DFT results

Sc3CuZn3Si2 in P-62m, (10-10) surface, 5.5 Å film
functional: DFT-HSE06
WF: 3.53 eV

Y3Au2Al3 in P-62m
functional: MN12-SX
electronic density of states near the Fermi level (within about 0.4 eV): 0.505 states/eV per atom

BiSF in Pnma, sheet, 1 layer
functional: DFT (LDA)
calculated min. direct gap: 1.861 eV

PdAu3Al in C2/m
functional: DFT-PBEsol
remark: without LO-TO splitting
highest Γ-point phonon frequency: 304 cm⁻¹

CaCoCuGe2 in I-4m2, neutral Ge-on-Co antisite, 25-atom cell, from the pure elements
functional: DFT-PBEsol
ΔE_f: 0.30 eV

TiCuAg3Al in Amm2
functional: DFT-PBEsol
E_f: -0.09 eV per atom

Au4Ag5In, (100) film, about 7 Å thick (on the ordered crystal's own axes)
functional: DFT-PBEsol
a: 4.105 Å
length of lattice vector b: 5.780 Å
⟨d_NN⟩: 2.795 Å
thickness d from the bottommost to the topmost atom: 5.676 Å

Hf2Pt3S7Se3 in Cm, sheet, 1 layer
functional: rVV10
hole effective mass m_h* harmonically averaged over directions: 0.243 m₀